Computed values

Crystal	Symmetry	System	experimental value	Functional	Formation energy [eV per atom]
Pd1 Rh1 Sb1	P2$_1$/m, no. 11	no spin	-	DFT-r2SCAN	-0.5
Nb3 O10 Sr4	I4/mmm, no. 139	-	-	DFT-r2SCAN	-3.1
Cd1 Li1 Na1 O2	P3m1, no. 156	-	-	DFT-r2SCAN	-1.5
Ag2 Se4 Th1 Tl2	C2/m, no. 12	-	-	DFT-r2SCAN	-0.9
Al8SiO14	Pmc21	-	-	DFT-r2SCAN	-3.2
Ca1 Ga6	P4/mmm, no. 123	-	-	DFT-r2SCAN	-0.3
Cu3 O5 Sr2	Cmmm, no. 65	-	-	DFT-r2SCAN	-1.7
In2SbAs	P-4m2	-	-	r2SCAN+rVV10	-0.3
Al1 La3 Mg1 O8 Sr1	Amm2, no. 38	-	-	DFT-HSE06	-3.3
Ni2 Pd13	P-1, no. 2	-	-	DFT-r2SCAN	0.0
GaPSe2S2	P222	-	-	optB86b-vdW	-0.3
Ag2 S2 Se2 Sn1 Zn1	C2, no. 5	-	-	r2SCAN+rVV10	-0.4
Au2 In2 Mg1	Pmmn, no. 59	-	-	DFT-r2SCAN	-0.4
Al1 K1 O3 Rb2	C2/m, no. 12	-	-	r2SCAN+rVV10	-2.2
C1 F1 O2 Rb1	P2$_1$/c, no. 14	-	-	DFT-r2SCAN	-2.0
Co2 Re1	Fd-3m, no. 227	-	-	DFT-r2SCAN	0.1
Ag2 Fe1 Se4 Sn1	Pmn2$_1$, no. 31	-	Ag2 Fe1 Se4 Sn1 (phase not stated): formation enthalpy = -252.4 kJ/mol, or -0.327 eV/atom (298 K, EMF of galvanic cells)	r2SCAN+rVV10	-0.3
Ba2 Ga1 P1 S5	Pnma, no. 62	no spin	-	r2SCAN+rVV10	-1.5
Bi8S3	R-3m	-	-	r2SCAN+rVV10	-0.2
ThPS	P4/nmm	-	-	DFT-r2SCAN	-1.8
Al1 O6 Ta1 Ti1	Pc, no. 7	-	-	DFT-r2SCAN	-3.2
CuAlGeS4	I-4	-	-	r2SCAN+rVV10	-0.7
silver monofluorophosphate	C2/c, no. 15	-	-	DFT-r2SCAN	-1.6
InGaAsP	R3m	-	-	r2SCAN+rVV10	-0.3
PrMnO4	I41/amd	-	-	r2SCAN+U	-2.5
Ga1 Pt1 Ti6	Pm-3, no. 200	-	-	DFT-r2SCAN	-0.5
Fe1 O3 Rb3	C2/m, no. 12	-	-	DFT-r2SCAN	-1.6
stannite-type Cu$_2$MnGeTe$_4$	-	-	-	DFT-r2SCAN	-0.2
Hf2AlSi	Amm2	-	-	DFT-r2SCAN	-0.7
Al4 Co5 Mn1	R-3m, no. 166	-	-	DFT-r2SCAN	-0.5
Ag3 Ni4 O12 Sc1	Im-3, no. 204	-	-	DFT-r2SCAN	-1.0
Ge6 Ru7 Sc4	Im-3m, no. 229	-	-	DFT (LDA)	-0.7